Simulation summary

## BN (space group F-43m), Zr on B's site at the intrinsic stacking fault on (111), charge +1
r2SCAN results
remark: not checked against measurements
dopant segregation energy at the site closest to the fault plane, taken from the side of the polar fault with the lower dopant energy, negative values meaning segregation is favored: -0.749 eV

## O-vacancy defect near the Hf0.5Zr0.5O2(100) (orthorhombic)/SiO2 (amorphous) interface, 5.9 Å into orthorhombic Hf0.5Zr0.5O2 from interface 1, site bonded to 1 Hf + 2 Zr
TASK results
remark: one site in one model; the same calculation in HSE06 missed its lab check
effective Hubbard correlation energy U of the defect at charge +1: 0.52 eV
effective Hubbard correlation energy U of the defect at charge 0: 0.93 eV
effective Hubbard correlation energy U of the defect at charge -1: 0.04 eV

## scandium trialuminide (space group Pm-3m), substitutional gallium on the scandium site (Ga_Sc), chemical potentials bounded by the elemental phases or spontaneous vacancy formation, competing compounds not considered
r2SCAN results
remark: not checked against measurements
solution energy of Ga under Al-rich conditions, relative to bulk Ga: 1.00 eV
solution energy of Ga under Sc-rich conditions, relative to bulk Ga: 2.97 eV

## single gas-phase pair of neutral Ne and V atoms, lowest electronic state found, unrestricted calculation
scalar-relativistic ωB97M-V results
remark: unlike r2SCAN's
Nα − Nβ at R = 2.2 Å: 3
Nα − Nβ at R = 2.4 Å: 3
Nα − Nβ at R = 2.6 Å: 3

## GaMe3 adsorbed on GaN(0001), with OH on three in four of the top Ga atoms and H2O on the rest, non-dissociative adsorption, θ = 0.95 nm⁻²
rev-vdW-DF2//r²SCAN+rVV10 results
remark: not checked against measurements; the slab has an unscreened polarization field; the surface is metastable, as it has a lower form; a bond of the surface opens
E_ads (negative for stable adsorption): -0.66 eV

## amorphous Ta2O5 surface bearing 4.7 OH groups per nm², reaction O-H* + MoCl5 → O-MoCl4* + HCl, 1.27 nm² surface unit cell, gas-phase pressure of 10 Pa
transition-state theory on HSE06-D3(BJ)//r²SCAN+rVV10 results
remark: r2SCAN+rVV10 missed its lab check on sticking probabilities; a higher saddle may lie on the way; one patch of a glass that a learned potential made; other bonds change too; the slab has a lower form; with estimated vibrations
log10(k_rev/s⁻¹) at 250 °C: 12.0
log10 γ (γ = reaction probability per collision) at 250 °C: 0.0

## t-ZrO2 (100) slab in vacuum (P42/nmc, 3 cation layers), Miller indices referred to a 3.6 × 3.6 × 5.2 Å cell, clean surface
r²SCAN+rVV10 results
remark: not checked against measurements; the film left that phase as it relaxed, and what it became depends on the search
average cation Bader charge in cation layer 1 (counted from the surface with the higher vacuum level): 2.59 e
average cation Bader charge in cation layer 2 (counted from the surface with the higher vacuum level): 2.63 e
average cation Bader charge in cation layer 3 (counted from the surface with the higher vacuum level): 2.59 e

## fcc rhodium (111) junction containing 7.1 carbon atoms per square nanometre at the interface, bottom to top, close-packed rows parallel, leads twinned
LAK + Landauer transport results
remark: the same calculation in r2SCAN missed its lab check on sharp joins of pure metals; an idealized interface
specific resistance: 0.384 fΩ m²
R̄: 46.0 %
G/A (Landauer): 1.197 ×10¹⁵ S/m²

## amorphous InGaZnO4 cooled from the melt at 3 K/ps, In atom (neighbours O at 2.05, 2.08, 2.08, 2.27 and 2.48 Å; nearest metal In at 3.17 Å; 4.04 Å from the defect) at an O vacancy (charge +1; the missing O was bonded to 2 In and 1 Zn; nearest metals In at 2.0 Å, In at 2.1 Å, Zn at 2.1 Å, Ga at 2.9 Å and Zn at 3.4 Å)
HSE06 on r²SCAN geometries results
remark: a learned potential made the glass; this form is never the stable one in HSE06
s-orbital spin population in the atom's PAW sphere: 0.005 electrons
spin-up minus spin-down p occupancy of the atom's PAW sphere: 0.003 electrons
d spin density integrated over the atom's PAW sphere: 0.001 electrons

## CH3CH(CH3)NCHCHNC(CH2)CH3* on Al/Ni-terminated NiAl(110)
optB88-vdW//rev-vdW-DF2 results
remark: the same calculation in rev-vdW-DF2 missed its lab check on binding energies
harmonic free energy of adsorption at 10 Pa and 200 °C: -0.81 eV
harmonic free energy of adsorption at 10 Pa and 300 °C: -0.47 eV
harmonic free energy of adsorption at 10 Pa and 400 °C: -0.13 eV

## bilayer of H-WSTe (S-W-Te from the bottom) on MoSe2 in AbA BcB stacking, stacking order: bottom → top, anions: uppercase, in-plane lattices: strained to match
HSE06 on r²SCAN+rVV10 geometries results
remark: not checked against measurements
VBM at Γ relative to the vacuum level above: -4.002 eV
share of the VBM partial charge density in layer 1 from the bottom: 50 %
share of the VBM partial charge density in layer 2 from the bottom: 50 %
conduction band edge at a fraction 0.56 of the path from Γ to K with respect to the vacuum level above the slab: -2.859 eV
projected weight of the lowest-energy conduction band state on layer 1 from the bottom: 5 %
projected weight of the lowest-energy conduction band state on layer 2 from the bottom: 95 %

## bare (0001)-oriented ruthenium surface, C atom (bonded to N and 3 C) of intact adsorbed tBuNH2, adsorption density 0.99 nm⁻²
RPBE ΔSCF on r²SCAN+rVV10 geometries results
remark: its lab check passed, but had no case like this
binding energy of the C 1s photoemission line (zero at the Fermi level, calibrated using one measured line): 286.38 eV

## amorphous Al2O3 bearing 7.2 OH groups per square nanometer, surface Al atom (bonded to 5 O, and to O of the adsorbate; 1.9 Å below the adsorbate-free surface's top heavy atom) beside intact adsorbed SiMe3(OMe), adsorption density 0.90 nm⁻²
PBEsol ΔSCF on r²SCAN+rVV10 geometries results
remark: its lab check passed, but had no case like this; one small patch, and a learned potential made the glass; the surface is metastable, as it has a lower form; its calibration, in a metal, may not carry over
Al 2p3/2 binding energy (referenced to the vacuum level of the adsorbate-free surface, calibrated to one measured line): 79.63 eV

## In2O3 in the amorphous state, O atom (bonded to 3 In; 3.75 Å from the defect) at interstitial H (charge +1; as a hydroxyl; nearest metals In at 2.9 Å, In at 2.9 Å, In at 2.9 Å, In at 3.1 Å and In at 3.1 Å)
HSE06 on r²SCAN geometries results
remark: such values missed their lab check; a learned potential made the glass
nuclear quadrupole coupling constant C_Q of ¹⁷O: 6.19 MHz

## electron-impact dissociative attachment of NbCl4(NCO) gas forming NbCl3(NCO) and Cl⁻
ωB97M-V//ωB97X-D3(BJ) results
remark: not checked against measurements
0 K thermochemical limit for the reaction: -0.75 eV

## indium(III) nitride (space group P63mc), 1/3[-12-10](10-10) slip, interlayer gap 2.04 Å at the cut, equibiaxial compressive strain of 2% within the slip plane
HSE06 on r²SCAN geometries results
remark: not checked against measurements; the cell has little or no gap
unstable stacking fault energy γ_usf with relaxation only normal to the slip plane: 1437 mJ/m²

## gas-phase dissociative ionization e⁻ + BMe3(NH3) → BMe3⁺ + NH3 + 2 e⁻
CCSD(T)//ωB97X-D3(BJ) results
remark: not checked against measurements
0 K thermochemical limit for the reaction: 10.52 eV

## methyl-terminated amorphous SiO2 with residual OH (2.8 Si-CH3 and 1.4 OH per nm²), a model of SiOCH, tetrakis(dimethylamido)hafnium adsorbed on a full inhibitor layer of butylphosphonic acid (bound by BuPO3H2 + OH* → PC4H10O3* + H2O; 0.7 per nm²), in-plane cell area 1.45 nm²
ωB97M-V//r²SCAN+rVV10 results
remark: not checked against measurements; one patch of a glass that a learned potential made; the slab may have a lower form
adsorption energy for molecular (undissociated) adsorption, negative if favorable: -0.88 eV

## amorphous Nb2O5, one He atom, at one cell's lowest site, centred 3.05 Å from the nearest atom of the undisturbed glass, closest contact He to O 3.06 Å
rev-vdW-DF2 on r²SCAN+rVV10 geometries results
remark: not checked against measurements; a learned potential made the glass
incorporation energy E_inc (free-gas reference, negative means bound): -0.06 eV

## LaPd (space group Cmcm)
RPBE results
remark: not checked against measurements
total Fermi surface area, summed over both spins: 23.6 Å⁻²
average Fermi velocity: 5.40 ×10⁵ m/s
Fermi-level DOS per atom: 0.745 states/(eV atom)

## formation of 2 carbon adatoms from surface-bound C2 on the Al-terminated (110) facet of Al3Ta
r²SCAN+rVV10//rev-vdW-DF2 results
remark: the same calculation in rev-vdW-DF2 missed its lab check; a much lower path may exist
Ea from the adsorbed reactant: 2.44 eV

## TiF4 on the bare (010) surface of orthorhombic NiSi (Pnma, b the shortest lattice parameter), non-dissociative adsorption, θ = 0.89 nm⁻²
rev-vdW-DF2 results
remark: not checked against measurements; may include a relaxation of the slab itself; partly dissociated, with a bond stretched by over 18%; the thin slab distorts; the surface is metastable, as it has a lower form
E_ads (negative for stable adsorption): -1.15 eV

## zinc blende AlN doped with Si on 12.5% of cation sites, charge-compensated by cation vacancies on 4.17% of cation sites, zero external stress, random alloy modelled by one Al40Si6N48 SQS
r²SCAN+rVV10 results
remark: the same calculation in HSE06 missed its lab check
calculated band gap (counting any defect levels): 2.36 eV

## Ge–O bond cleavage in Ge(OH)3-OGeH3 (a cluster model of GeO2) by HF together with H3O⁺ in aqueous solution, 3 further explicit waters, etchant at 1 mol/L, its parts already together, a second alternative to the lowest path found, associative path
PBE0-D3(BJ)/SMD//B3LYP-D4 results
remark: this method missed its lab check
overall free-energy barrier ΔG‡ (25 °C, largest climb from the reactants or any earlier minimum): 41.4 kJ mol⁻¹

## Cl on Se's site in free-standing monolayer 1T-SnSe2
HSE06 results
remark: a carrier spreads over the cell; such sites, shapes and spins missed their lab check
total spin magnetisation (q = 0): 1 Bohr magnetons
d(Cl–Sn) to the nearest neighbour at q = 0: 2.82 angstrom
atomic charge of Cl by Bader partitioning, total charge 0: -0.67 e

## inward diffusive transport of boron at the aluminum termination of θ-CuAl2(001), 1.4 B/nm², most stable site at depth ≤ 2.15 Å → most stable site at 2.15–4.3 Å depth
BEEF-vdW + harmonic transition-state theory on rescaled rev-vdW-DF2 geometries and vibrations results
remark: not checked against measurements
lg(k/s⁻¹) at 200 °C: 9.5
lg(k/s⁻¹) at 300 °C: 10.2
lg(k/s⁻¹) at 400 °C: 10.6

## near-interface Si dangling bond with two C and one N back-bonds at nitrided SiO2 on 4H-SiC(11-20), 0.6 Å into the 4H-SiC from interface 1, total charge 0, reaction: Si-H + HF → Si-F + H2
HISS + transition-state theory with a kT/h prefactor results
remark: one path at one site in one model; an end point may not be fully relaxed; the products have a lower arrangement; not checked against measurements
log10 of the ZPE-corrected reverse rate constant in s⁻¹ at 125 °C: -11.9
log10 of the ZPE-corrected reverse rate constant in s⁻¹ at 400 °C: -1.5

## clean SnO2(110) (rutile), reaction Sn(Me2amd)* + H(Me2amd)(g) → Sn(Me2amd)2* + H* (on O) (Me2amd = N,N'-dimethylacetamidinate) at a top Sn atom (originally bonded to 5 O), 1.29 nm² slab cell
rev-vdW-DF2//r²SCAN+rVV10 results
remark: not checked against measurements; a state may be metastable; sensitive to the slab's thickness
reaction energy of ligand uptake: -0.38 eV

## the gas-phase dissociation GeMe2Br⁻ → GeMeBr⁻ + CH3
ωB97M-V//ωB97X-D3(BJ) results
remark: not checked against measurements
ΔE of dissociation at 0 K: 2.73 eV

## Si(001)-2×1 with all other surface sites capped by H, band of the umbrella of SiH3 bonded to Si (mixed with the umbrella of SiH3 bonded to Ge; one mode per cell) at the reacting site after the step Si2H6(g) → SiH3* + SiH3* (at neighbouring atoms of two dimers in one row (bare Si and bare Ge)), 2.4 nm² per periodic cell
r²SCAN+rVV10 results
remark: not checked against measurements; this method's intensities are noisy on Si and Ge, and weak ones by twofold or more; the product may have lower forms
surface-normal component of the infrared intensity per cell: 200 km/mol

## self-trapped holes (a peroxide at charge +2) in amorphous In-Ga-Zn oxide (In:Ga:Zn = 4:1:1), on atoms within a few Å of an O site at the top of the valence band, originally bonded to Zn at 1.91 Å, Zn at 1.91 Å, In at 2.12 Å, Fermi level at the conduction band minimum, against the perfect film
DD-PBE0 results
remark: a learned potential made the glass; not checked against measurements, and a related check on crystals missed; one site in one model
formation energy of the defect in the +2 charge state: 3.19 eV

## acid dissociation [Si(C2HO4)(OH)3(H2O)] ⇌ [Si(C2O4)(OH)3]⁻ + H2O + H⁺ in aqueous solution, ligand, in any protonation state: oxalate
DLPNO-CCSD(T)/CBS//B3LYP-D4 plus ωB97M-V/SMD solvation with no outer waters and a literature proton hydration energy results
remark: the same calculation in ωB97M-V/SMD missed its lab check; the method's mean absolute error on like measurements is 4.4 log units
−log₁₀ Ka (T = 25 °C): -6.4